Calculated properties

According to HISS, an Si2=N• dangling bond near the Si2N2O/Si(001) interface (0.9 Å into the amorphous Si2N2O from interface 1, total charge 0, reaction: N-H → bare N + H in a nearby bond) (remark: one path at one site in one model; the bonds that change differ from those named; not checked against measurements) has an energy of the initial state relative to the neutral passivated site alone of 0.33 eV and an energy of the transition state relative to the neutral passivated site alone of 3.18 eV.
At the ωB97M-V//ωB97X-D3(BJ) level, the gas-phase dissociative electron attachment e⁻ + TiCl3(NCO) → TiCl3 + NCO⁻ (remark: not checked against measurements) shows a 0 K thermochemical limit for the reaction of 0.27 eV.
At the B2GP-PLYP-D3(BJ)//ωB97X-D3(BJ) level, the gas-phase dissociative electron attachment e⁻ + 2-C4F8 → CF3CFCFCF2⁻ + F (parent molecule: (E)-octafluoro-2-butene) (remark: not checked against measurements) shows a 0 K thermochemical limit for the reaction of 2.72 eV.
At the HSE06 on r²SCAN geometries level, an O atom (bonded to 1 Ga and 2 Zn; 2.74 Å from the defect) at an O vacancy (charge +2; the missing O was bonded to 1 In, 1 Ga and 1 Zn; nearest metals Zn at 2.0 Å, In at 2.3 Å, Ga at 2.9 Å, Zn at 3.2 Å and Ga at 3.3 Å) in amorphous InGaZnO4 of low density (4.75 g/cm³) (remark: such values missed their lab check; a learned potential made the glass) shows a nuclear quadrupole coupling constant C_Q of ¹⁷O of 5.55 MHz.
According to HSE06 (relaxed in HSE06), N occupying the oxygen site in a-In2O3 (mean over sites, E_F = E_CBM, vs. ½N2 and ½O2) (remark: a learned potential made the glass; not checked against measurements, and a related check on crystals missed) has a defect formation energy, q = +1 of 4.93 eV, a defect formation energy, q = 0 of 4.72 eV and a defect formation energy, q = -1 of 4.35 eV.
At the PBE0-D3(BJ) level, the gas-phase reaction SiH3(OSiH3) → SiH2(OSiH3) + H shows a bond strength as the dissociation enthalpy at T = 298 K of 368.2 kJ mol⁻¹ and a reaction entropy change at 298 K, 1 bar of 128 J/(mol K).
At the transition-state theory on optB88-vdW//r²SCAN+rVV10 level, HfCl4 adsorbed on a full inhibitor layer of trimethylamine (bound by NMe3 → C3H8N* + ½ H2; 3.4 per nm²) on clean W(110) surface (simulation cell cross-section 1.48 nm²) (remark: not checked against measurements; it binds more strongly between the inhibitors; rates may be too high at low temperature; with estimated vibrations) shows an Arrhenius parameter E_a of molecular desorption at 250 °C of 0.45 eV, a decadic logarithm of the molecular desorption rate constant in s⁻¹ at 150 °C of 11.1, a decadic logarithm of the molecular desorption rate constant in s⁻¹ at 250 °C of 12.2 and a decadic logarithm of the molecular desorption rate constant in s⁻¹ at 350 °C of 12.8.
According to vdW-DF2, AlMe2Cl adsorbed on bare cubic TaN(100), distorted (molecular adsorption, coverage 0.65 nm⁻²) (remark: the same calculation in r2SCAN+rVV10 missed its lab check; the thin slab distorts; counts from the monomer, though the vapour can be largely dimers; the surface is metastable, as it has a lower form) has an adsorption energy, defined as E(adsorbate/surface) − E(surface) − E(free adsorbate) of -1.99 eV.